First-principles data

According to B3LYP-D4/C-PCM, the intermediate in the aqueous oxidation of the Ge-Ge bond of GeH-Ge at a corner of a ten-atom cage cut from germanium and capped with H, as on a (111) face (a cluster model of germanium) by HO2⁻ (3 further explicit waters, etchant at 1 mol/L, multistep oxidation; at this point: with the bond whole) has a Ge-Ge distance (bond to the leaving group) of 2.585 Å.

According to B3LYP-D4/C-PCM, the intermediate in the aqueous cleavage of the Ge-Ge bond of Ge(GeH3)3-GeH3 (a cluster model of germanium) by NH2O⁻ (3 further explicit waters, etchant at 1 mol/L, direct path with no adduct; at this point: with the bond broken and a new group on the center) has a Ge-Ge distance (bond to the leaving group) of 4.681 Å, a Ge-O distance (new bond) of 1.877 Å and an angle between the new bond and the bond to the leaving group of 84 degrees.

At the B3LYP-D4/C-PCM level, the second transition state in the aqueous cleavage of the Ge-Ge bond of Ge(GeH3)(OH)2-GeH3 (a cluster model of germanium) by HF (4 further explicit waters, etchant at 1 mol/L, associative path; at this point: Ge-Ge breaks) shows a Ge-Ge distance (bond to the leaving group) of 3.513 Å and a magnitude of the imaginary frequency of 48 cm-1.